Computed values

a vacuum-separated HfO2 (110) slab containing 2 cation planes and constructed from the tetragonal structure (space group P42/nmc) (top and bottom surfaces each with 2 H2O added per 26 Å², Miller indices of the 3.6 × 3.6 × 5.2 Å cell) was studied in r2SCAN+rVV10 (remark: not checked against measurements), where its change from the bulk in the spacing between cation layers 1 and 2 (counted from the surface, mean of both faces) equals 0.8 %.
an unsupported (010) nanosheet comprising 6 cationic layers of m-Hf0.5Zr0.5O2 (P21/c) (alternate-plane Hf/Zr ordering, ε_biaxial = +1.5%, bare surfaces) was studied in r2SCAN+rVV10 (remark: this method missed its lab check), where its change from the bulk in the spacing between cation layers 1 and 2 (counted from the surface, mean of both faces) equals -8.0 %, its change from the bulk in the spacing between cation layers 2 and 3 (counted from the surface, mean of both faces) equals 2.2 % and its change from the bulk in the spacing between cation layers 3 and 4 (counted from the surface, mean of both faces) equals -0.6 %.